According to r2SCAN+rVV10, a substrate-free HfO2 film with a thickness of 6 cation layers, cut parallel to the (001) plane of the polar Pca21 crystal (polar axis c, 1×2 cell, with 2 × (OH⁻ added on the positive face and H⁺ added on the negative face), doped with 1 Nb for Hf and 1 N for O per 52 Å² cell, dopants in the outermost cation layer at the polarization's positive face) (remark: not checked against measurements; includes a lasting rearrangement of the host; sensitive to the arrangement of H) has a change in the vacuum level difference across the slab relative to the undoped slab (positively polarised face minus negatively polarised face) of -0.56 eV.

At the LDA on r2SCAN+rVV10 geometries level, a substrate-free Hf0.5Zr0.5O2 film with a thickness of 6 cation layers, cut parallel to the (001) plane of the polar Pca21 crystal (polar axis c, Hf and Zr in alternate planes, 1×2 cell, with 2 × (OH⁻ added on the positive face and H⁺ added on the negative face), doped with 1 Sr for Hf and 1 O vacancy per 53 Å² cell, dopants in the outermost cation layer at the polarization's negative face) (remark: not checked against measurements; sensitive to the arrangement of H) shows a change in the vacuum level difference across the slab relative to the undoped slab (positively polarised face minus negatively polarised face) of -0.74 eV.

According to LDA on r2SCAN+rVV10 geometries, a free-standing (001) film of 6 cation layers cut from polar orthorhombic (Pca21) Hf0.5Zr0.5O2 (polar axis c, Hf and Zr in alternate planes, 1×2 cell, with 2 × (OH⁻ added on the positive face and H⁺ added on the negative face), doped with 1 Si for Hf per 53 Å² cell, dopants in the middle layers) (remark: not checked against measurements; the doped film is only metastable; sensitive to the arrangement of H; its sign can depend on which middle layer the dopants took) has a change in the vacuum level difference across the slab relative to the undoped slab (positively polarised face minus negatively polarised face) of 1.02 eV.

According to r2SCAN+rVV10, a substrate-free HfO2 film with a thickness of 6 cation layers, cut parallel to the (001) plane of the polar Pca21 crystal (polar axis along c, 1×2 supercell (52 Å²) with 2 OH⁻ adsorbed on the positive surface and 2 H⁺ on the negative, 1 Si substituting for Hf in the negative surface's outermost cation layer) (remark: not checked against measurements; includes a lasting rearrangement of the host; sensitive to the arrangement of H) has a change in the vacuum level difference across the slab relative to the undoped slab (positively polarised face minus negatively polarised face) of -1.48 eV.